Simulation summary

formula; space group; functional; result
Ag3SbO3; R3c, no. 161; r2SCAN+rVV10; "density 8.03 g/cm³; energy above competing phases 204 meV/atom; cohesive energy 3.63 eV/atom"
MnRhGa; P3m1, no. 156; DFT-r2SCAN; "density 9.10 g/cm³; energy above competing phases 32 meV/atom; cohesive energy 4.36 eV/atom; states at Fermi level 0.26 per eV per atom"